Calculated properties

polar Pca2₁ phase of ZrO2 with 6.25 cat.% Y and compensating vacancies on 1.56% of O sites, (111)-oriented film, ε = -2% (biaxial), one Zr30Y2O63 special quasirandom structure, monodomain, x1 along the long cell axis, x3 along P referenced to fluorite / r2SCAN meta-GGA (remark: not checked against measurements) / elastic constant C44: 81 GPa / elastic constant C55: 78 GPa / elastic constant C66: 114 GPa
Pca2₁ HfO2 with Y on 6.25% and Ta on 6.25% of the cation sites, (001)-oriented film, ε = 0% (biaxial), one Hf28Y2Ta2O64 special quasirandom structure, monodomain, x1 along the long cell axis, x3 along P referenced to fluorite / DFT-LDA (remark: not checked against measurements) / elastic constant C44: 94 GPa / elastic constant C55: 98 GPa / elastic constant C66: 140 GPa
polar Pca2₁ phase of Hf0.5Zr0.5O2 with 3.12 cat.% Ba and compensating vacancies on 1.56% of O sites, (111)-oriented film, ε = +2% (biaxial), one Zr16Hf15BaO63 special quasirandom structure, monodomain, x1 along the long cell axis, x3 along P referenced to fluorite / DFT (PBEsol) (remark: not checked against measurements) / elastic constant C44: 76 GPa / elastic constant C55: 63 GPa / elastic constant C66: 97 GPa
polar Pca2₁ phase of Hf0.5Zr0.5O2 with 12.5 cat.% Ga and compensating vacancies on 3.12% of O sites, stress-free, one Hf14Zr14Ga4O62 SQS, monodomain, 1 = long axis, 3 = polarization direction with fluorite as the nonpolar reference / HSE06 hybrid DFT (remark: not checked against measurements; the polar phase is strongly distorted) / elastic constant C44: 71 GPa / elastic constant C55: 48 GPa / elastic constant C66: 79 GPa
polar Pca2₁ phase of Hf0.5Zr0.5O2 with 6.25 cat.% Gd and compensating vacancies on 1.56% of O sites, (111)-oriented film, ε = -2% (biaxial), one Hf15Zr15Gd2O63 special quasirandom structure, monodomain, x1 along the long cell axis, x3 along P referenced to fluorite / r2SCAN+rVV10 (remark: not checked against measurements) / elastic constant C44: 88 GPa / elastic constant C55: 87 GPa / elastic constant C66: 124 GPa
Si-doped polar orthorhombic (Pca2_1) Hf0.5Zr0.5O2 with Si on 6.25% of the cation sites and uncompensated vacancies on 3.12% of the O sites, stress-free, one Hf15Zr15Si2O62 SQS, monodomain, 1 = long axis, 3 = polarization direction with fluorite as the nonpolar reference / HSE06 hybrid DFT (remark: not checked against measurements; the polar phase is strongly distorted) / elastic constant C44: 78 GPa / elastic constant C55: 13 GPa / elastic constant C66: 83 GPa
polar orthorhombic (Pca21) HfO2 with Gd on 6.25% of the cation sites and F on 3.12% of the anion sites, stress-free, one Hf30Gd2O62F2 SQS, monodomain, 1 = long axis, 3 = polarization direction with fluorite as the nonpolar reference / HSE06 hybrid DFT (remark: not checked against measurements) / elastic constant C44: 93 GPa / elastic constant C55: 83 GPa / elastic constant C66: 125 GPa
polar Pca2₁ phase of ZrO2 with 3.12 cat.% Ba and compensating vacancies on 1.56% of O sites, (111)-oriented film, ε = -2% (biaxial), one Zr31BaO63 special quasirandom structure, monodomain, x1 along the long cell axis, x3 along P referenced to fluorite / DFT-LDA (remark: not checked against measurements) / elastic constant C44: 87 GPa / elastic constant C55: 95 GPa / elastic constant C66: 124 GPa
Ce-alloyed polar Pca2₁ HfO2 with Ce on 12.5% of cation sites, stress-free, one Hf28Ce4O64 SQS, monodomain, 1 = long axis, 3 = polarization direction with fluorite as the nonpolar reference / r2SCAN meta-GGA (remark: not checked against measurements) / elastic constant C44: 89 GPa / elastic constant C55: 81 GPa / elastic constant C66: 119 GPa
Ge-alloyed polar Pca2₁ ZrO2 with Ge on 9.38% of cation sites, stress-free, one Zr29Ge3O64 SQS, monodomain, 1 = long axis, 3 = polarization direction with fluorite as the nonpolar reference / r2SCAN meta-GGA (remark: not checked against measurements; the polar phase is strongly distorted) / elastic constant C44: 65 GPa / elastic constant C55: 24 GPa / elastic constant C66: 80 GPa
polar orthorhombic (Pca2_1) ZrO2, Ce on 6.25% of cation sites, dopants filling adjacent cation planes in turn, planes normal to the polar phase's c axis, fully relaxed (zero stress), Zr30Ce2O64 supercell, single ferroelectric domain, Voigt axes 1 ∥ long lattice vector and 3 ∥ P counted from fluorite / DFT (PBEsol) (remark: not checked against measurements) / elastic constant C44: 79 GPa / elastic constant C55: 78 GPa / elastic constant C66: 114 GPa
HfO2 in the polar orthorhombic Pca2_1 structure with Y replacing 3.12% and Gd replacing 3.12% of the cations, charge-balanced by vacancies on 1.56% of the O sites, stress-free, one Hf30YGdO63 SQS, monodomain, 1 = long axis, 3 = polarization direction with fluorite as the nonpolar reference / r2SCAN+rVV10 (remark: not checked against measurements) / elastic constant C44: 92 GPa / elastic constant C55: 87 GPa / elastic constant C66: 125 GPa
polar Pca2₁ phase of HfO2 with 3.12 cat.% Sr and compensating vacancies on 1.56% of O sites, (111)-oriented film, ε = 0% (biaxial), one Hf31SrO63 special quasirandom structure, monodomain, x1 along the long cell axis, x3 along P referenced to fluorite / r2SCAN+rVV10 (remark: not checked against measurements) / elastic constant C44: 95 GPa / elastic constant C55: 91 GPa / elastic constant C66: 127 GPa
polar Pca2₁ phase of ZrO2 with 3.12 cat.% Ca and compensating vacancies on 1.56% of O sites, (111)-oriented film, ε = +2% (biaxial), one Zr31CaO63 special quasirandom structure, monodomain, x1 along the long cell axis, x3 along P referenced to fluorite / DFT (PBEsol) (remark: not checked against measurements) / elastic constant C44: 68 GPa / elastic constant C55: 57 GPa / elastic constant C66: 88 GPa
polar Pca2₁ phase of ZrO2 with 18.8 cat.% Y and compensating vacancies on 4.69% of O sites, stress-free, one Zr26Y6O61 SQS, monodomain, 1 = long axis, 3 = polarization direction with fluorite as the nonpolar reference / r2SCAN+rVV10 (remark: not checked against measurements; the polar phase is strongly distorted; a more distorted form of the stress-free polar phase is lower) / elastic constant C44: 64 GPa / elastic constant C55: 56 GPa / elastic constant C66: 74 GPa
polar orthorhombic (Pca21) ZrO2 with Al on 12.5% of the cation sites and F on 6.25% of the anion sites, stress-free, one Zr28Al4O60F4 SQS, monodomain, 1 = long axis, 3 = polarization direction with fluorite as the nonpolar reference / DFT (PBEsol) (remark: not checked against measurements; the polar phase is strongly distorted; a more distorted form of the stress-free polar phase is lower) / elastic constant C44: 66 GPa / elastic constant C55: 27 GPa / elastic constant C66: 70 GPa
Si-alloyed polar Pca2₁ HfO2 with Si on 6.25% of cation sites, (111)-oriented film, ε = 0% (biaxial), one Hf30Si2O64 special quasirandom structure, monodomain, x1 along the long cell axis, x3 along P referenced to fluorite / DFT (PBEsol) (remark: not checked against measurements) / elastic constant C44: 83 GPa / elastic constant C55: 49 GPa / elastic constant C66: 99 GPa
polar orthorhombic (Pca21) Hf0.5Zr0.5O2 with In on 6.25% of the cation sites and Ta on 6.25% of the cation sites, stress-free, one quasi-random Hf14Zr14In2Ta2O64 cell, single domain, axis 1 the long one and 3 along the polarization as counted from fluorite / DFT-LDA (remark: not checked against measurements) / elastic constant C44: 89 GPa / elastic constant C55: 93 GPa / elastic constant C66: 132 GPa
Hf0.5Zr0.5O2 in the polar orthorhombic (Pca2₁) phase with anion-site N (9.38%) and compensating vacancies on 4.69% of the O sites, stress-free, one Hf16Zr16O55N6 SQS, monodomain, 1 = long axis, 3 = polarization direction with fluorite as the nonpolar reference / DFT (PBEsol) (remark: not checked against measurements; a more distorted form of the stress-free polar phase is lower) / elastic constant C44: 67 GPa / elastic constant C55: 67 GPa / elastic constant C66: 96 GPa
polar Pca2₁ phase of HfO2 with 6.25 cat.% Gd and compensating vacancies on 1.56% of O sites, (001)-oriented film, ε = +2% (biaxial), one Hf30Gd2O63 special quasirandom structure, monodomain, x1 along the long cell axis, x3 along P referenced to fluorite / DFT (PBEsol) (remark: not checked against measurements) / elastic constant C44: 80 GPa / elastic constant C55: 60 GPa / elastic constant C66: 96 GPa
polar Pca2₁ phase of ZrO2 with 6.25 cat.% Sc and compensating vacancies on 1.56% of O sites, (111)-oriented film, ε = -3% (biaxial), one Zr30Sc2O63 special quasirandom structure, monodomain, x1 along the long cell axis, x3 along P referenced to fluorite / r2SCAN+rVV10 (remark: not checked against measurements) / elastic constant C44: 83 GPa / elastic constant C55: 90 GPa / elastic constant C66: 124 GPa
Pca2₁ HfO2 with La on 6.25% and Nb on 6.25% of the cation sites, (001)-oriented film, ε = +2% (biaxial), one Hf28La2Nb2O64 special quasirandom structure, monodomain, x1 along the long cell axis, x3 along P referenced to fluorite / r2SCAN meta-GGA (remark: not checked against measurements) / elastic constant C44: 79 GPa / elastic constant C55: 41 GPa / elastic constant C66: 86 GPa
polar orthorhombic (Pca21) ZrO2 with Te on 3.12% of the cation sites, stress-free, one quasi-random Zr31TeO64 cell, single domain, axis 1 the long one and 3 along the polarization as counted from fluorite / HSE06 hybrid DFT (remark: not checked against measurements) / elastic constant C44: 89 GPa / elastic constant C55: 83 GPa / elastic constant C66: 117 GPa
polar orthorhombic (Pca21) Hf0.5Zr0.5O2 with Mg on 3.12% of the cation sites and compensating vacancies on 1.56% of the O sites, (001) film at -3% biaxial strain, one quasi-random Zr16Hf15MgO63 cell, single domain, axis 1 the long one and 3 along the polarization as counted from fluorite / DFT-LDA (remark: not checked against measurements) / elastic constant C44: 84 GPa / elastic constant C55: 99 GPa / elastic constant C66: 143 GPa